Computed values

crystal, system, theory, remark, result
reaction IrCp(CO)2* + O* → Ir(cyclo[CCHCHCHCH])(CO)2* + OH* on Ir(111) precovered with 5.0 O per nm², 1.61 nm² surface supercell, harmonic transition-state theory on rev-vdW-DF2, "this method missed its lab check on clean surfaces' barriers; an adsorbate's ring lies on the surface, and has nearly left its metal; may be too fast, as any rise to the separated fragments isn't counted", log10 of the forward rate constant in site⁻¹ s⁻¹ at 200 °C and unit coverages 3.1; log10 of the forward rate constant in site⁻¹ s⁻¹ at 300 °C and unit coverages 5.0; log10 of the forward rate constant in site⁻¹ s⁻¹ at 400 °C and unit coverages 6.3
"dissociation of adsorbed Al(CH3)2Cl into adsorbed Al(CH3)2 and Cl on the F-covered, Al-terminated Al3Ta(110) surface (15.1 F nm⁻²)", 1.4 nm² surface supercell, harmonic transition-state theory on r²SCAN+rVV10//rev-vdW-DF2, "the same calculation in rev-vdW-DF2 missed its lab check on clean surfaces' barriers; the surface itself rearranges; the layer rearranges into a lower form than its reference; the layer has a lower arrangement that the search missed; counts from the reactant's rearranged layer; the search may have missed a lower arrangement of the layer; may include a further rebuilding of the surface; may be too fast, as any rise to the separated fragments isn't counted", log10 of the forward rate constant in s⁻¹ at 200 °C 12.1; log10 of the forward rate constant in s⁻¹ at 300 °C 12.2; log10 of the forward rate constant in s⁻¹ at 400 °C 12.3
the reaction SiH3CH3* → SiH2CH3* + H* on Si-terminated CoSi2(111) precovered with 16.1 Si per nm², 1.12 nm² cell, harmonic transition-state theory on optB88-vdW//rev-vdW-DF2, the same calculation in rev-vdW-DF2 missed its lab check on clean surfaces' barriers, "log10 of the forward rate constant in s⁻¹ at 200 °C 5.2; log10 of the forward rate constant in s⁻¹ at 300 °C 6.3; log10 of the forward rate constant in s⁻¹ at 400 °C 7.1; log10 kb (s⁻¹ per site, unit coverages) at 300 °C -0.5; log₁₀ of the surface reaction probability per collision from the gas phase at 300 °C -5.7"
reaction MoCp2Cl2* + H* → MoCp2Cl* + HCl* on Mo(110) precovered with 11.4 H per nm², 1.75 nm² surface supercell, harmonic transition-state theory on r²SCAN+rVV10//rev-vdW-DF2, "the same calculation in rev-vdW-DF2 missed its lab check on clean surfaces' barriers; an adsorbed state may be short-lived; a lower path, on which other bonds change too, may exist; only an estimate, as no saddle converged; may be too fast, as any rise to the separated fragments isn't counted", log10 of the forward rate constant in site⁻¹ s⁻¹ at 200 °C and unit coverages -21.4; log10 of the forward rate constant in site⁻¹ s⁻¹ at 300 °C and unit coverages -15.4; log10 of the forward rate constant in site⁻¹ s⁻¹ at 400 °C and unit coverages -11.1
reaction Zn(iPr-amd)(C2H5)* → Zn(iPr-amd)* + C2H5* on Cu(111), "iPr-amd: N,N'-diisopropylacetamidinate", harmonic transition-state theory on r²SCAN+rVV10//rev-vdW-DF2, the same calculation in rev-vdW-DF2 missed its lab check on barriers, "log10 of the forward rate constant in s⁻¹ at 200 °C 5.2; log10 of the forward rate constant in s⁻¹ at 300 °C 6.5; log10 of the forward rate constant in s⁻¹ at 400 °C 7.4; log10 kb (s⁻¹ per site, unit coverages) at 300 °C 4.1; log₁₀ of the surface reaction probability per collision from the gas phase at 300 °C 0.0"
reaction SiH2Cl2* → SiHCl2* + H* on Si-terminated PtSi(011) (axes b < a < c) precovered with 3.8 CH3 per nm², 1.58 nm² surface supercell, harmonic transition-state theory on rev-vdW-DF2, this method missed its lab check on clean surfaces' barriers, "log10 of the forward rate constant in s⁻¹ at 200 °C 9.8; log10 of the forward rate constant in s⁻¹ at 300 °C 10.2; log10 of the forward rate constant in s⁻¹ at 400 °C 10.5; log10 kb (s⁻¹ per site, unit coverages) at 300 °C -0.2; log10 of the reactive sticking coefficient at 300 °C, neglecting site blocking by the layer -2.1"
N2H4* → NH2NH* + H* on Ru(0001) precovered with 5.9 Cl/nm², 1.02 nm² surface supercell, harmonic transition-state theory on rev-vdW-DF2, this method missed its lab check on clean surfaces' barriers, "log10 of the forward rate constant in s⁻¹ at 200 °C 3.1; log10 of the forward rate constant in s⁻¹ at 300 °C 5.0; log10 of the forward rate constant in s⁻¹ at 400 °C 6.3; log10 kb (s⁻¹ per site, unit coverages) at 300 °C 3.9"
reaction Ni(iPr-dad)2* → Ni(iPr-dad)* + iPr-dad* on Ni/Si-terminated NiSi(111) precovered with 2.6 Si per nm², "1.54 nm² cell, iPr-dad: 1,4-diisopropyl-1,4-diazabutadiene", harmonic transition-state theory on rev-vdW-DF2, "this method missed its lab check on clean surfaces' barriers; the saddle has no imaginary mode on a rigid slab; the surface itself rearranges; DFT didn't follow the whole path; may be too fast, as any rise to the separated fragments isn't counted", log10 of the forward rate constant in s⁻¹ at 200 °C 6.8; log10 of the forward rate constant in s⁻¹ at 300 °C 7.8; log10 of the forward rate constant in s⁻¹ at 400 °C 8.5; log₁₀ of the surface reaction probability per collision from the gas phase at 300 °C 0.0
the reaction SiClF* → SiCl* + F* on Si-terminated HfSi(210) (axes b < c < a), -, harmonic transition-state theory on rev-vdW-DF2, this method missed its lab check on barriers, "log10 of the forward rate constant in s⁻¹ at 200 °C 9.0; log10 of the forward rate constant in s⁻¹ at 300 °C 9.7; log10 of the forward rate constant in s⁻¹ at 400 °C 10.2; log10 kb (s⁻¹ per site, unit coverages) at 300 °C 7.5"
Hf(HI)NI3* dissociation into HfNI3* and HI* on the Hf/N-terminated HfN(100) surface, -, harmonic transition-state theory on r²SCAN+rVV10//rev-vdW-DF2, "the same calculation in rev-vdW-DF2 missed its lab check on barriers; freeing the products takes more than this barrier; only an estimate, as no saddle converged; a reactant or product has no intact minimum", log10 of the forward rate constant in s⁻¹ at 200 °C 9.3; log10 of the forward rate constant in s⁻¹ at 300 °C 9.9; log10 of the forward rate constant in s⁻¹ at 400 °C 10.3
reaction Ni(CH2CHCH2)* → Ni* + CH2CHCH2* on Si-terminated NiSi2(111) precovered with 15.6 Ni per nm², 1.15 nm² surface supercell, harmonic transition-state theory on r²SCAN+rVV10//rev-vdW-DF2, the same calculation in rev-vdW-DF2 missed its lab check on clean surfaces' barriers; the saddle has no imaginary mode on a rigid slab; DFT didn't follow the whole path, "log10 of the forward rate constant in s⁻¹ at 200 °C -0.3; log10 of the forward rate constant in s⁻¹ at 300 °C 1.8; log10 of the forward rate constant in s⁻¹ at 400 °C 3.3; log10 kb (s⁻¹ per site, unit coverages) at 300 °C 7.3"
reaction CHCHCHC* → CHCHC* + CH* on Mo/Si-terminated tetragonal MoSi2(110), -, harmonic transition-state theory on optB88-vdW//rev-vdW-DF2, the same calculation in rev-vdW-DF2 missed its lab check on barriers, "log10 of the forward rate constant in s⁻¹ at 200 °C -0.8; log10 of the forward rate constant in s⁻¹ at 300 °C 1.7; log10 of the forward rate constant in s⁻¹ at 400 °C 3.5; log10 kb (s⁻¹ per site, unit coverages) at 300 °C -6.1"